DFT results

formula	symmetry	system	functional	volume [Å³/atom]
AgCu2Au	P3m1	-	MACE-MPA-0 (machine-learned potential)	15
NbW2ReS8	No. 25	under uniaxial strain of -0.8% in the [001] direction	rev-vdW-DF2	18
ordered Hf0.5Zr0.25Ti0.25O2	No. 160	-	SevenNet-0 (machine-learned potential)	11
K2CoTiO4	Pmm2	at 8 GPa	PET-OMat-S (machine-learned potential)	12
NaBaHfBiO6	No. 129	-	GGA-PBE	15
GaSc3O6	No. 146	-	PET-MAD-S 1.6 (machine-learned potential)	11
PbCd2SSe2	No. 44	-	GGA-PBE	32
ordered In0.2Ga0.4Al0.4As	No. 119	biaxial ε∥ = +2%, (001) plane	GGA-PBEsol	24